Simulation summary

DFT (PBE) gives Sc$_2$GeSiO$_7$ (Cm, #8) (remark: doubtful) a hole mass (harmonic mean over directions) of 3.090 m_e.
DFT (PBE) gives a (0001)-oriented surface of SnO$_2$ (P3$_1$21, #152) (slab thickness = 6.3 Å) an electron affinity of 6.70 eV. When SnO2 (P42/mnm) is measured, the electron affinity is 5 eV.
DFT (PBE) gives a neutral Sb monovacancy in B$_2$AsSb (P$\bar{4}$m2, #115) (32-atom supercell) a net spin moment of the cell of 0.924 μB and a largest spin moment on one atom of 0.150 μB.
rSCAN gives a nanosheet of Cr$_2$Si$_2$TeS$_5$ (remark: not the ground state) a net magnetic moment of 0.60 μB/atom.